Calculated properties

OFR2 gives substitutional chromium on the vanadium site (site 4 of 4) in RuV<sub>15</sub> in Pm-3m (on 1 of 30 sublattice sites) a density of electronic states g(E) within roughly 0.4 eV on either side of the Fermi level of 1.425 states/eV per atom.
r²SCAN predicts that Cr<sub>7</sub>Mo<sub>6</sub> in R-3m has a density of electronic states g(E) within roughly 0.4 eV on either side of the Fermi level of 1.055 states/eV per atom.